DFT results

Q: What does HISS give for a silicon dangling bond with two O back-bonds and one Si back-bond near the SiO2/Si(001) interface (model no. 2) (0.9 Å into the amorphous SiO2 from interface 1, total charge +1, reaction: Si-H + H in a bond of the channel → bare Si + H2) (remark: one path at one site in one model; the bonds that change differ from those named; the same calculation in HSE06 missed its lab check)?
A: The initial-state energy relative to the isolated neutral dangling bond, gas-phase H2 and a hole at the Si valence-band maximum is -0.99 eV and the relative energy of the transition state (zero: isolated neutral dangling bond + gaseous H2 + hole at the top of the Si valence band) is 0.61 eV.

Q: What does HSE06 give for a-Al2O3/a-In3GaZn2O8 interface with a nearby oxygen vacancy (2.3 Å into the amorphous In3GaZn2O8 from interface 1, at a site bonded to 2 Ga + 1 Zn, Fermi level at the VBM of amorphous In3GaZn2O8, against O2 molecules) (remark: one site in one model; includes a wider rearrangement of the stack; not converged with the cell's size; a lower structure may be missing; not checked against measurements)?
A: The formation energy of the +2 charge state is -1.96 eV.

Task: estimate the r2SCAN result for orthorhombic Rh2Sb (space group Pnma, orthorhombic) (r2SCAN structure, axes b < a < c).
Answer: ballistic conductance per unit area across the (001) plane 0.372 ×10¹⁵ S/m², ballistic conductance per unit area across the (100) plane 0.278 ×10¹⁵ S/m², ballistic conductance per unit area across the (010) plane 0.338 ×10¹⁵ S/m², ballistic conductance per unit area across the (110) plane 0.328 ×10¹⁵ S/m², ballistic conductance per unit area across the (101) plane 0.338 ×10¹⁵ S/m² and ballistic conductance per unit area across the (011) plane 0.357 ×10¹⁵ S/m²

Task: estimate the r2SCAN result for an Si atom dissolved interstitially in amorphous TaN (relaxed from the largest voids, mean over sites) (remark: not checked against measurements; a learned potential made the glass; the glass settled further at some sites).
Answer: incorporation energy with respect to bulk Si 0.65 eV